First-principles data

Within PBEsol on r2SCAN geometries, interstitial N (1.6 Å into the amorphous HfO2 from the electrode's outer plane; nearest its centre are N at 0.0 Å, Ta at 1.9 Å and Ta at 2.0 Å) in a stack of amorphous HfO2 sandwiched between TaN(001) electrodes with 4.8 additional O atoms/nm² (remark: atoms' shifts narrowly missed their lab check; one small model of the interface; the stack has a lower, rebuilt form; includes a wider rearrangement of the stack) is found to have a Ta 4f ΔBE due to the defect (initial state, single atom, r = 1.9 Å from the defect centre) of -0.08 eV, a Ta 4f ΔBE due to the defect (initial state, single atom, r = 2.0 Å from the defect centre) of -0.89 eV, a Hf 4f ΔBE due to the defect (initial state, single atom, r = 2.1 Å from the defect centre) of -0.43 eV, an O 1s ΔBE due to the defect (initial state, single atom, r = 2.4 Å from the defect centre) of -0.12 eV, an initial-state contribution to the defect-induced O 1s binding-energy shift ΔE_B, averaged over 2 atoms at a distance of 2.5 Å from the defect center of -0.34 eV and a defect-induced N 1s XPS binding energy shift in the initial-state approximation for the one atom of the lower-valued of 2 types located 2.7 Å from the center of the defect of -1.24 eV.